## α-cristobalite SiO2(101) with 4.9 single silanols per nm², reaction O-GaEt2* + H2 → O-GaHEt* + C2H6 (co-reactant's ligand exchange; following O-H* + GaEt3 → O-GaEt2* + C2H6; the grafted Ga is bonded to one O and one OH of the surface), 1.63 nm² cell
HSE06-D3(BJ)//r2SCAN+rVV10 with a CCSD(T) cluster correction results
remark: r2SCAN+rVV10 missed its lab check on barriers
E(TS) − E(adsorbed reactants): 2.03 eV
E<sub>TS</sub> relative to the separated reactants: 1.95 eV
activation barrier for the reverse reaction, starting from the adsorbed products: 2.61 eV
overall E<sub>a</sub> (max. rise from any state to a later state, incl. desorption): 2.03 eV